The reaction AlH3(NMe3) → AlH2(NMe3)* + H* (AlH3(NMe3) = trihydrido(trimethylamine)aluminium) at a full inhibitor layer of (dimethylamino)trimethylsilane (bound by SiMe3(NMe2) → SiC5H14N* + ½ H2; 1.9 per nm²), less one molecule per cell, on bare Ru(0001) (1.57 nm² cell) was studied in r²SCAN+rVV10 (remark: an unconfirmed saddle), where its Bader partial charge on the reacting Ru atom in the transition-state structure equals -0.48 e, its Bader partial charge on the reacting Al atom in the transition-state structure equals 2.19 e and its Bader partial charge on the reacting H atom in the transition-state structure equals -0.27 e. Within transition-state theory on ωB97M-V//r²SCAN+rVV10, bis(ethylbenzene)molybdenum adsorbed on a-HfO2 slab with 6.7 surface OH per nm² (1.19 nm² cell) (remark: not checked against measurements; crowded by its periodic images; one patch of a glass that a learned potential made) is found to have an activation energy of non-dissociative desorption at 250 °C (Arrhenius) of 1.42 eV, a log10 k_des (k_des in s⁻¹) for desorption of the intact molecule at 150 °C of 0.9, a log10 k_des (k_des in s⁻¹) for desorption of the intact molecule at 250 °C of 4.1, a log10 k_des (k_des in s⁻¹) for desorption of the intact molecule at 350 °C of 6.3 and a log10 k_des (k_des in s⁻¹) for desorption of the intact molecule at 450 °C of 7.9. Within transition-state theory on optB88-vdW//r²SCAN+rVV10, the reaction Si(OH)(OtBu)3 → Si(OtBu)3* + OH* (Si(OH)(OtBu)3 = tris(tert-butoxy)(hydroxy)silane) at a full inhibitor layer of aniline (bound by aniline → C6H6N* + ½ H2; 2.6 per nm²) on clean molybdenum (110) surface (1.54 nm² cell, gas at 10 Pa) (remark: not checked against measurements; a product has no bond to the surface, and might desorb; an unconfirmed saddle; other bonds change too; the inhibitors move aside, over an unknown barrier; with estimated vibrations) is found to have a lg(r_net / s⁻¹) per site, competing pathways excluded, T = 150 °C of -29.3, a lg(r_net / s⁻¹) per site, competing pathways excluded, T = 250 °C of -24.4 and a lg(r_net / s⁻¹) per site, competing pathways excluded, T = 350 °C of -21.0. Within rev-vdW-DF2//r²SCAN+rVV10, (benzene)(1,3-cyclohexadiene)ruthenium adsorbed on clean (001) surface of C54-type TiSi2 (1.57 nm² cell) (remark: not checked against measurements; the adsorbed molecule has a nearly broken bond; the slab has a lower form) is found to have a molecular adsorption energy (negative if bound) of -2.97 eV. Methoxo(methyl)bis(methylcyclopentadienyl)hafnium adsorbed on alpha-cristobalite SiO2(101) with 4.9 surface hydroxyls per nm² present as single silanols (1.63 nm² cell, gas at 10 Pa) was studied in transition-state theory on optB88-vdW//r²SCAN+rVV10 (remark: not checked against measurements), where its log10 θ_eq of the intact molecule at 250 °C, neglecting reactions equals -3.8. Within r²SCAN+rVV10, the reaction HfCp(NMe2)3 → Hf(C5H5)(NMe2)2* + NMe2* (HfCp(NMe2)3 = (cyclopentadienyl)tris(dimethylamido)hafnium) at a full inhibitor layer of isopropanol (bound by iPrOH → C3H7O* + ½ H2; 3.4 per nm²), less one molecule per cell, on clean copper (111) surface (1.48 nm² cell) (remark: the inhibitors move aside, over an unknown barrier) is found to have a Bader partial charge on the reacting Cu atom in the transition-state structure of 0.22 e, a Bader partial charge on the reacting Hf atom in the transition-state structure of 2.24 e and a Bader partial charge on the reacting N atom in the transition-state structure of -1.10 e. The reaction Si-H* + MoOCl4 → Si-(MoOCl4·H)* on Si(100)-(2×1), with one NH2 and one H on each dimer, and every NH2 on the same side of the row (1.18 nm² cell) was studied in optB88-vdW//r²SCAN+rVV10 (remark: r2SCAN+rVV10 missed its lab check on barriers), where its TS energy relative to separated reactants equals -0.51 eV. The reaction [C2H3O2]* + WF6 → F* + [C2H3O2]WF5* at a full inhibitor layer of acetic acid (bound by AcOH → C2H3O2* + ½ H2; 7.4 per nm²), less one molecule per cell, on bare W(110) (1.48 nm² cell) was studied in optB88-vdW//r²SCAN+rVV10 (remark: not checked against measurements; a higher saddle may lie on the way; an unconfirmed saddle), where its TS energy relative to separated reactants equals 1.77 eV. MoO2Cl2 adsorbed on a full inhibitor layer of ethanol (bound by EtOH + OH* → C2H5O* + H2O; 3.4 per nm²), less one molecule per cell, on amorphous MoO3 with 4.1 × 10¹⁴ OH/cm² (model of Mo native oxide) (1.46 nm² cell) was studied in transition-state theory on optB88-vdW//r²SCAN+rVV10 (remark: not checked against measurements; one patch of a glass that a learned potential made; with estimated vibrations), where its activation energy of non-dissociative desorption at 400 °C (Arrhenius) equals 0.94 eV, its log10 k_des (k_des in s⁻¹) for desorption of the intact molecule at 250 °C equals 9.0, its log10 k_des (k_des in s⁻¹) for desorption of the intact molecule at 400 °C equals 11.1 and its log10 k_des (k_des in s⁻¹) for desorption of the intact molecule at 550 °C equals 12.3. Within optB88-vdW//r²SCAN+rVV10, the reaction N-H* + Ru(dmpd)2 → N-Ru(dmpd)* + Hdmpd (Ru(dmpd)2 = bis(2,4-dimethylpentadienyl)ruthenium) on non-crystalline Si3N4 with 4.3 surface NH2 and 4.3 surface NH per square nanometer (1.16 nm² cell) (remark: not checked against measurements; its edge-sharing tetrahedra may be unusually reactive; one patch of a glass that a learned potential made; the slab has a lower form) is found to have an energy of the separated products relative to the separated reactants, with surface annealing of 0.50 eV. The reaction acetone → acetone* (bound by its C and its O, with one of the surface's OH pulled off it and onto the C in the product's settled form) on a-Al2O3 slab with 7.2 surface OH per nm² (1.11 nm² cell) was studied in r²SCAN+rVV10 (remark: not checked against measurements; one patch of a glass that a learned potential made; the slab has a lower form), where its energy of the adsorbed products relative to the separated reactants, with surface annealing equals -0.86 eV. Within transition-state theory on optB88-vdW//r²SCAN+rVV10, the reaction Ru(tmm)(CO)3 → Ru(tmm)(CO)2* + CO* (Ru(tmm)(CO)3 = tricarbonyl(trimethylenemethane)ruthenium) at a full inhibitor layer of aniline (bound by aniline → C6H6N* + H*; 2.7 per nm²), less one molecule per cell, on clean NiSi(010) (Pnma setting, b the shortest axis) (1.13 nm² cell, gas at 10 Pa) (remark: not checked against measurements; from a constrained structure, not a true saddle; the slab has a lower form; the top may be a constrained point on the way into the layer; with estimated vibrations) is found to have a decadic logarithm of the reverse reaction rate constant, k in s⁻¹, at 250 °C of 1.6. H2 adsorbed on a full inhibitor layer of CF3COOH (bound by CF3COOH → C2O2F3* + ½ H2; 5.6 per nm²) on TiN (100), bare (1.78 nm² cell, gas at 10 Pa) was studied in transition-state theory on r²SCAN+rVV10 (remark: this method missed its lab check on layers' densities and losses), where its log10 θ_eq of the intact molecule at 250 °C, neglecting reactions equals -6.5. HfCl4 adsorbed on a full inhibitor layer of butylphosphonic acid (bound by BuPO3H2 → PC4H10O3* + ½ H2; 5.2 per nm²), less one molecule per cell, on bare cubic TaN(100), distorted (1.54 nm² cell) was studied in optB88-vdW//r²SCAN+rVV10 (remark: not checked against measurements; its electronic state is in doubt; the adsorbed precursor has a lower state, perhaps behind a barrier; the ideal slab's distortion is peculiar to this cell; the reference layer relaxed to a lower form), where its molecular adsorption energy (negative if bound) equals -0.74 eV. Within HSE06-D3(BJ)//r²SCAN+rVV10, the reaction Ru(CO)3(dmbd·H)* + H2 → RuH(CO)3* + dmbd·H2 on amorphous WO3 with 4.1 OH per nm² (a model of tungsten's native oxide), carrying the product of O-H* + Ru(dmbd)(CO)3 → O-Ru(CO)3(dmbd·H)* (1.46 nm² cell) (remark: not checked against measurements; one patch of a glass that a learned potential made) is found to have an overall reaction energy, separated reactants to separated products of -0.29 eV.